{"compound": "CdMnS2", "space_group": "R3m", "method": "r2SCAN", "remark": "not the ground state", "lowest Γ-point phonon frequency excluding acoustic modes (imaginary reported as negative) [cm⁻¹]": 64.97}